r²SCAN run on Si occupying Al sites at the coincidence-lattice interface of Al3Sc(111) against Ti-terminated TiN(111), 0.87 nm² of interface per solute atom, surface cell ratio 1:4, relative rotation 0°, residual TiN strain -3.4% / -3.4% (remark: not checked against measurements; an idealized interface, with no sites tried inside the TiN; the conductor would break within itself first) finished: free-surface segregation energy E_seg^FS (solute on the TiN fracture surface, referenced to a substitutional site in bulk Al3Sc, negative if bound) = 0.41 eV